| formula | space group | system | theory | remark | result |
|---|---|---|---|---|---|
| (100) tetragonal SrCuGa2Al surface | #119 | thickness t = 4.2 Å | DFT-PBEsol | - | density of states within about 0.2 eV of the Fermi level 0.676 states/eV per atom |
| (0001) hexagonal Zn4Al3 surface | #176 | thickness t = 11.5 Å | DFT-PBEsol | doubtful | density of states within about 0.2 eV of the Fermi level 0.366 states/eV per atom |
| tetragonal EuZnSbF | #129 | - | DFT (r2SCAN) | - | density of states within about 0.2 eV of the Fermi level 2.035 states/eV per atom; spin polarisation near the Fermi level 99.01 %; largest spin moment on one atom 6.552 μB |
| rhombohedral Y3Sc2 | #166 | - | r2SCAN+SOC | - | density of states within about 0.2 eV of the Fermi level 1.610 states/eV per atom |
| YPd2Sn | - | (110) surface slab, about 7 Å thick, with rhodium in place of the outermost palladium | hybrid DFT (HSE06) | - | density of states within about 0.2 eV of the Fermi level 0.571 states/eV per atom |
| orthorhombic Sc3RhGaAl2Sn2 | #38 | - | r2SCAN+rVV10 | - | density of states within about 0.2 eV of the Fermi level 0.311 states/eV per atom |
| Sc2NS | P63/mmc | (11-20) surface, 8.3 Å film | DFT (r2SCAN) | - | density of states within about 0.2 eV of the Fermi level 0.334 states/eV per atom |
| (10-10) trigonal Cu2Al surface | #164 | thickness t = 14.2 Å | DFT-PBEsol | doubtful: the cells may differ in a second way, such as a distortion that only some of them made, so their differences needn't come from the stated change | density of states within about 0.2 eV of the Fermi level 0.319 states/eV per atom |
| (11-20) rhombohedral Sc2SbTe surface | #160 | thickness t = 4.0 Å | DFT-PBEsol | - | density of states within about 0.2 eV of the Fermi level 0.966 states/eV per atom |
| (010) orthorhombic MoCoGe4 surface | #26 | thickness t = 16.1 Å | DFT (r2SCAN) | - | density of states within about 0.2 eV of the Fermi level 0.538 states/eV per atom |
| PtAl4Ge | P4/mmm | (101) surface, 6.9 Å film | r2SCAN+SOC | - | density of states within about 0.2 eV of the Fermi level 0.191 states/eV per atom |
| orthorhombic NiCuAl | #63 | - | DFT-PBEsol | - | density of states within about 0.2 eV of the Fermi level 0.284 states/eV per atom |